DFT results

- K2PtC2 (space group P-3m1), +1.8% shear strain between [11-20] and [1-100]: PBE (remark: doubtful) low-frequency dielectric constant 13.9
- hexagonal AlGaIn2O6 (space group P-6m2, #187): LDA E_form -2.32 eV atom⁻¹